Calculated properties

2H-carborundum, initialized in the wurtzite phase / DFT (LDA) (remark: doubtful: it includes the strain energy of another functional's geometry) / energy relative to the Pmma structure -752.4 meV/atom